Formula & System & Theory & Remark & Result \\
\hline
a-SiO$_2$ (4.1 OH/nm²) & reaction [C2F3O2]* + HfCl4 → Cl* + [C2F3O2]HfCl3 at a full inhibitor layer of CF3COOH (bound by CF3COOH + OH* → C2O2F3* + H2O; 3.4 per nm²), less one molecule per cell,, 1.45 nm² periodic slab model & ωB97M-V//r2SCAN+rVV10 & not checked against measurements; one patch of a glass that a learned potential made; the slab has a lower form & transition-state energy relative to the separated reactants 0.30 eV; activation energy from the adsorbed state 1.36 eV; ΔE, separated reactants → adsorbed products -0.37 eV; energy of the separated products relative to the separated reactants 0.27 eV \\
InGaZnO$_4$ in a low-density amorphous state at 5.53 g/cm³ & O atom (of a hydroxyl; neighbours Zn at 1.99 Å (which has 4 O), Zn at 2.05 Å (4 O), In at 2.50 Å (4 O); H at 0.974 Å; 0.97 Å from the defect) at interstitial H (charge -1; as a hydroxyl; nearest metals Zn at 2.5 Å, Zn at 2.5 Å, In at 2.6 Å, Ga at 2.7 Å and Ga at 2.9 Å) & HSE06 ΔSCF on r2SCAN geometries & a learned potential made the glass; metals trap two of the electrons, and in HSE06 such forms are almost never as stable as charge +1; without the cell's charged background, about 0.2 eV higher per unit of positive charge & O 1s chemical shift in binding energy, referenced to the average of all O sites in the defect-free film 0.36 eV \\